Simulation summary

According to RPBE ΔSCF on r2SCAN+rVV10 geometries, a C atom (bonded to H, 2 C and Ni, and to Mo of the surface; one of 2 alike) of intact adsorbed NiCp2 on pristine molybdenum (110) substrate (coverage 0.89 per nm²) (remark: not checked against measurements; partly dissociated, with a bond stretched by over 18%; at best metastable, as a reacted form is lower) has a shift in C 1s core ionisation energy (binding energy plus adsorbate-free surface work function) relative to carbon attached to 4 H in CH4 gas of -2.23 eV.
According to HSE06 ΔSCF on r2SCAN+rVV10 geometries, a C atom (in C4H10AlO; bonded to 3 H and C; one of 2 alike) of the adsorbed product of the step N-H* + AlMe2(OiPr) → N-AlMe(OiPr)* + CH4 on α-cristobalite SiO2(101) surface with 4.9 NH2 groups per nm² (coverage 0.61 per nm²) (remark: not checked against measurements; one of several forms of this termination; the surface is metastable, as it has a lower form; the product may have lower forms) has a C 1s core-level shift (CLS) referenced to the C atom with 3 H and one C as neighbors in an isolated AlMe2(OiPr) molecule of -1.64 eV.
At the r2SCAN ΔSCF on r2SCAN+rVV10 geometries level, a C atom (in C8H12Pt; bonded to 2 H and C, and to Si of the surface) of reacted Pt(MeCp)Me3 (split into C9H15Pt (on N and Si) and H (on N)) on β-Si3N4 (0001) surface without adsorbates (coverage 0.67 per nm²) (remark: not checked against measurements; the surface is metastable, as it has a lower form; other products may be lower) shows a core-level C 1s binding-energy shift (relative to C bonded to 3 H and C in gaseous Pt(MeCp)Me3) of -0.52 eV, an initial-state part of the C 1s shift (relative to C bonded to 3 H and C in gaseous Pt(MeCp)Me3) of 1.14 eV and a final-state (screening) part of the C 1s shift (relative to C bonded to 3 H and C in gaseous Pt(MeCp)Me3) of -1.66 eV.
According to r2SCAN ΔSCF on r2SCAN+rVV10 geometries, a C atom (bonded to 3 H and N; one of 2 alike) of intact adsorbed SiMe3(NMe2) on bare Si(111), with adatoms and rest atoms (2×2) (coverage 0.65 per nm²) (remark: not checked against measurements; the real surface's full reconstruction is left out) has a ΔBE(C 1s) vs. C bonded to 3 H and 1 N in Me3SiNMe2(g) of 0.43 eV, a C 1s core-level shift in the initial-state approximation, referenced to C bonded to 3 H and N in gaseous Me3SiNMe2 of 2.17 eV and a final-state term of ΔEB(C 1s) relative to C bonded to 3 H and N in gaseous (CH3)3SiN(CH3)2 of -1.74 eV.
According to r2SCAN ΔSCF on r2SCAN+rVV10 geometries, a C atom (in a molecule with no bond to the surface; bonded to 2 H, O and C; one of 4 alike) of intact adsorbed Si(OEt)4 on hydroxylated α-Al2O3(0001) surface with 15.3 bridging OH groups per nm² (coverage 0.73 per nm²) (remark: not checked against measurements) has a C 1s core-level shift (CLS) vs. gas-phase TEOS C bonded to 2 H, O and C of -0.85 eV, an initial-state part of the C 1s shift (relative to C bonded to 2 H, O and C in gaseous Si(OEt)4) of -0.01 eV and a final-state (screening) part of the C 1s shift (relative to C bonded to 2 H, O and C in gaseous Si(OEt)4) of -0.84 eV.
According to PBEsol ΔSCF on r2SCAN+rVV10 geometries, a C atom (bonded to 3 H and N; one of 4 alike) of intact adsorbed SiH2(NMe2)2 on hydroxylated (-111) surface of monoclinic HfO2 with 2.3 terminal and 2.3 bridging OH groups per nm² (coverage 0.76 per nm²) (remark: not checked against measurements; a bond of the surface opens) has a core-level C 1s binding-energy shift (relative to C bonded to 3 H and N in gaseous SiH2(NMe2)2) of -0.81 eV.
According to PBEsol ΔSCF on r2SCAN+rVV10 geometries, a C atom (bonded to 2 H, C and S) of intact adsorbed EtSH on pristine (101) facet of anatase TiO2 (coverage 0.86 per nm²) (remark: not checked against measurements) has a ΔEB(C 1s) vs. C bonded to 2 H, C and S in the free CH3CH2SH molecule of -0.59 eV.
According to PBEsol ΔSCF on r2SCAN+rVV10 geometries, a C atom (in C4H12NSi; bonded to 3 H and C; one of 2 alike) of the adsorbed product of the step SiH2(NEt2)2 → SiH2(NEt2)* + NEt2* on clean (10-10) surface of wurtzite ZnO (coverage 0.75 per nm²) (remark: not checked against measurements; the product may have lower forms) has a C 1s CLS referenced to C bonded to 3 H and C in the free SiH2(NEt2)2 molecule of 0.06 eV.
According to r2SCAN ΔSCF on r2SCAN+rVV10 geometries, a C atom (in C11H19O2; bonded to O and 2 C; one of 2 alike) of reacted 2,2,6,6-tetramethyl-3,5-heptanedione (enol) (split into C11H19O2 (on Zr) and H (on O)) on (-111)-oriented monoclinic ZrO2 after surface hydroxylation (4.5 × 10¹⁴ OH/cm² in bridging sites) (coverage 0.56 per nm²) (remark: not checked against measurements; other products may be lower; less sure, as electrons probably drifted into a level that the hole pulls down) has a core-level C 1s binding-energy shift (relative to C bonded to O and 2 C in gaseous Hthd, a mean over 2 such atoms) of -0.77 eV and a final-state (screening) part of the C 1s shift (relative to C bonded to O and 2 C in gaseous Hthd, a mean over 2 such atoms) of -1.27 eV.
According to HSE06 ΔSCF on r2SCAN+rVV10 geometries, a C atom (bonded to 3 H and C; one of 2 alike) of intact adsorbed iPrOH on bare hexagonal La2O3(0001) (coverage 0.83 per nm²) (remark: not checked against measurements; a little less sure, as it converged slowly) has a core-level C 1s binding-energy shift relative to C bonded to 3 H and C in gaseous iPrOH, a mean over 2 such atoms of -1.04 eV.
According to r2SCAN ΔSCF on r2SCAN+rVV10 geometries, a C atom (in C7H9Ru; bonded to H, 2 C and Ru; one of 4 alike) of the adsorbed product of the step Ru(EtCp)2 → Ru(EtCp)* + EtCp* on pristine iridium (111) substrate (coverage 0.98 per nm²) (remark: not checked against measurements; the product may have lower forms) has a core-level C 1s binding-energy shift (relative to C bonded to H, 2 C and Ru in gaseous Ru(EtCp)2, the lower in binding energy of 2 such, after adding the adsorbate-free surface's work function) of 0.19 eV, an initial-state part of the C 1s shift (relative to C bonded to H, 2 C and Ru in gaseous Ru(EtCp)2, the lower in binding energy of 2 such, after adding the adsorbate-free surface's work function) of 2.23 eV and a final-state (screening) part of the C 1s shift (relative to C bonded to H, 2 C and Ru in gaseous Ru(EtCp)2, the lower in binding energy of 2 such, after adding the adsorbate-free surface's work function) of -2.04 eV.
At the HSE06 ΔSCF on r2SCAN+rVV10 geometries level, a C atom (bonded to H and 2 C, and to Ge of the surface) of intact adsorbed RuCp2 on bare Si0.5Ge0.5(100) in the p(2×2) buckled-dimer reconstruction (coverage 0.82 per nm²) (remark: not checked against measurements; one random arrangement of the alloy; partly dissociated, with a bond stretched by over 18%) shows a core-level C 1s binding-energy shift (relative to C bonded to H, 2 C and Ru in gaseous RuCp2) of -0.89 eV.